According to DD-r²SCAN, Sc on Ge's site in rutile GeO2 (space group P42/mnm) (in its lowest form at each charge) (remark: the supercell may bias an open shell's anisotropy; not checked against measurements) has a slope of the defect formation energy versus biaxial strain in the (001) plane (tensile positive) for charge state 0 of -187 meV/% and a strain coefficient of the formation energy for uniaxial stress along [100], tension positive, charge state q = 0 of -49 meV/%.
At the optB88-vdW//rev-vdW-DF2 level, SiH3N(CH3)2 adsorbed on Ni/Si-terminated NiSi(111) precovered with 1.9 Me-amd per nm² (1.54 nm² cell, Me-amd: N,N'-dimethylacetamidinate) (remark: the search may have missed a lower arrangement of the layer; a rough estimate, and no saddle) shows a barrier to passage of the molecule through the surface layer, measured from the gas phase of 0.03 eV.
According to r²SCAN+rVV10, the band of the N-H stretch of weakly hydrogen-bonded NH bonded to Al and Hf (one mode per cell) at the reacting site after the step N-H* + Hf(NEtMe)4 → N-Hf(NEtMe)3* + HNEtMe on AlN(10-10) with 1 ML NH2 atop surface Al and 1 ML H atop surface N (one per site) (0.9 nm² supercell) (remark: noisy force constants; the product may have lower forms) has a Cartesian interatomic force constant along the bond of 38.1 eV/Å².
At the PBEsol ΔSCF on r²SCAN+rVV10 geometries level, an O atom (bonded to C and Si; one of 3 alike) of intact adsorbed (3-aminopropyl)triethoxysilane on F/a-SiO2 at 4.1 F atoms nm⁻² (coverage = 0.69/nm2) (remark: its lab check passed, but had no case like this; one small patch, and a learned potential made the glass; the surface is metastable, as it has a lower form) shows an O 1s BE (vs. E_vac of the adsorbate-free surface, one-point calibration to experiment) of 538.03 eV and an O 1s core-level shift with respect to the substrate line of -0.74 eV.
According to PBEsol ΔSCF on r²SCAN geometries, an O atom (bonded to 1 Si at 1.61 Å and 1 Ti at 1.96 Å with an angle of 130°; 2.4 Å from the defect's centre; 2.0 Å into the amorphous SiO2 from the electrode's outer plane) at an O vacancy (2.0 Å into the amorphous SiO2 from the electrode's outer plane) in a stack of amorphous SiO2 between TiN(001) electrodes with 1.7 more O per nm² (remark: atoms' shifts narrowly missed their lab check; one small model of the interface; the oxide's binding energies are probably too high) has an O 1s XPS peak position in binding energy (EF = 0, calibrated to one measured peak) of 530.56 eV.
At the TASK on r²SCAN+rVV10 geometries level, a Pca2_1 Hf0.5Zr0.5O2(001) ferroelectric capacitor with Si-terminated CoSi2(001) electrodes under short-circuit boundary conditions (8 cation planes thick, ordered alloy, fluorite-type CoSi2 strained to fit the film, abrupt single-domain model, polarization counted from cubic fluorite, with 1/2 H added for each outermost cation at its top interface, polarized away from the top interface) (remark: not checked against measurements; the electrode is strained by up to 5.1%) shows an internal electric field along the film normal (positive along the polarization) of 0.8 MV/cm.
According to rev-vdW-DF2, the reaction BH3* → BH2* + H* on Rh(111) precovered with 11.9 F per nm² (1.01 nm² cell) (remark: not checked against measurements) has a reaction energy at infinite separation of the adsorbed species of 0.19 eV.
At the HSE06 level, a near-interface N vacancy complexed with 2 H atoms at Al2O3/GaN(0001) (interface 2 (Al2O3 on N-polar GaN(000-1)), 6.2 Å into the GaN) (remark: one site in one model; the passivant doesn't stay bonded at the defect; this method missed its lab check) shows a (+3/+1) charge transition level above the VBM of GaN of 0.86 eV.
At the rev-vdW-DF2//r²SCAN+rVV10 level, SiH2I2 adsorbed on fluorinated anatase TiO2(101), with 5.2 terminal F and 5.2 bridging F per nm² (coverage 0.86 per nm², reacted: split into SiH2FI (with F from the surface, unbound) and I (on Ti), 1 I-Si bond opened) (remark: not checked against measurements; other products may be lower) shows a reactive chemisorption energy, gas-phase reference (negative = exothermic) of -0.61 eV.
According to DD-PBE0 on HSE06 geometries, vanadium substituting for gallium in zinc blende gallium arsenide (space group No. 216) (charge 0, spin 1, about Td symmetry, nucleus: V with 4 As at 2.47 Å, part of the defect and with the most spin) (remark: transition-metal guests' couplings missed their lab check; the orbital term is left out, and may be large) has a ⁵¹V isotropic HFCC of -49.7 MHz and a vanadium-51 axial hyperfine parameter b (with A∥ = a + 2b) of 0.00 MHz.
According to LDA, polar orthorhombic ZrO2 (space group Pca2_1) with 12.5% of the cations replaced by Gd and 6.25% of the anions replaced by F (zero external stress, single Zr28Gd4O60F4 SQS cell, concerted ferroelectric switching via tetragonal geometry) (remark: the same calculation in r2SCAN+rVV10 missed its lab check; the tetragonal structure is distorted; real films switch at far lower fields) has an intrinsic coercive field from the maximum slope of the switching path, forward of 15.7 MV/cm and a homogeneous-switching coercive field from the path's steepest slope, backward of 14.8 MV/cm.
According to ωB97M-V/SMD//B3LYP-D4, the aqueous-phase reaction between SiF3(SbH2) and H2O forming SiF3(OH) and SbH3 (1 M undissociated species in pure water, implicit solvent only) (remark: checked against only a few measurements) has a ΔG_rxn at 25 °C of -83.3 kJ mol⁻¹ and an electronic reaction energy ΔE of -66.1 kJ mol⁻¹.